| formula | symmetry | case | functional | remark | static dielectric constant | measured |
|---|---|---|---|---|---|---|
| KH2PO3S | Cm | +3% isotropic strain within the (100) plane | GGA-PBEsol | - | 7.2 | - |
| TlScS2 | P6_3/mmc | -2% isotropic strain within the (10-10) plane | r²SCAN | - | 24.2 | - |
| NaKTe | Pnma | at the lattice parameters of KNaSe | GGA-PBEsol | - | 6.9 | - |
| NbLiO2 | P6_3/mmc | +1% biaxial strain in (0001), no Poisson relaxation | GGA-PBE | - | 16.9 | - |
| SrTiO3 | Amm2 | -2% biaxial strain in the (010) plane | GGA-PBE | - | 155.4 | unstrained SrTiO3 (cubic, Pm-3m): static permittivity = 310 |
| LaI3 | P63/m | - | GGA-PBE | - | 11.1 | - |
| ordered Mg0.75Zn0.25O | Pm-3m | at 20 GPa | r²SCAN | - | 9.2 | - |
| Zn2MgO3 | R3 | at 15 GPa | GGA-PBEsol | - | 7.1 | - |
| AuBaTeF | P4/nmm | - | DFT-LDA | doubtful | 23.5 | - |
| SiO2 | P1 | - | GGA-PBEsol | - | 3.4 | SiO2 (amorphous, quartz glass): static permittivity = 3.8 |
| Al2O3 | R-3 | uniaxial strain ∥ [0001]: +2%, transverse dimensions constant | PBE+D3(BJ) | - | 9.8 | unstrained Al2O3 (hexagonal, R-3c): static permittivity = 9.4 |
| wurtzite GaN | - | +1% isotropic strain within the (0001) plane | GGA-PBEsol | - | 10.7 | unstrained GaN (2H, P63mc): static permittivity = 9.9 |